Calculated properties

## Ir(111) (clean surface), Cl atom (in Cl4Mo; bonded to Mo) of the adsorbed product of the step MoCl5 → MoCl4* + Cl*, θ = 0.98 nm⁻²
r²SCAN+rVV10 results
remark: the product may have lower forms
bond length Cl-Mo: 2.28 Å
height above the adsorbate-free surface's top heavy atom: 3.8 Å